Simulation summary

Compound  Case  Functional  Remark  Result
gaseous FeF2(CO)2⁻  quartet, anion of: dicarbonyldifluoroiron  ωB97X-D3(BJ)  a ground state's spin is unsure  E_ZPE 0.468 eV; smallest harmonic wavenumber 63 cm-1; maximum harmonic wavenumber ν̃_max 2083 cm-1
gaseous SnF4(SMe2)  name: (dimethyl sulfide)tetrafluorotin  ωB97X-D3(BJ)  -  E_ZPE 2.365 eV
gaseous GeFI⁻  doublet, anion of: fluoroiodogermylene  ωB97X-D3(BJ)  -  E_ZPE 0.054 eV
gaseous Li(Me-amd)  name: (N,N'-dimethylacetamidinato)lithium  ωB97X-D3(BJ)  -  E_ZPE 3.605 eV
gaseous CF2I  name: difluoroiodomethyl radical  ωB97X-D3(BJ)  -  E_ZPE 0.257 eV
gaseous SH(OEt)⁻  doublet, anion of: ethoxohydridosulfur  ωB97X-D3(BJ)  -  E_ZPE 2.050 eV
gaseous MoO(acac)⁺  triplet, cation of: (acetylacetonato)oxomolybdenum  ωB97X-D3(BJ)  -  E_ZPE 3.166 eV
gaseous Mo(NtBu)Cl2⁻  doublet, anion of: (tert-butylimido)dichloromolybdenum  ωB97X-D3(BJ)  a ground state's spin is unsure  E_ZPE 3.500 eV